Computed values

[r²SCAN] O vacancy with added N near the interface of monoclinic HfO2(001) on amorphous SiO2, 0.2 Å into the monoclinic HfO2 from interface 1 (remark: one site in one model; includes a wider rearrangement of the stack; not checked against measurements): energy released on binding a free N atom, with the defect in charge state +1 both before and after = 5.65 eV
[ωB97M-V//ωB97X-D3(BJ)] unimolecular dissociation pathway IrCl2(OH)⁻ → OH⁻ + IrCl2 in vacuum (remark: not checked against measurements): ΔE_diss(0 K) = 3.83 eV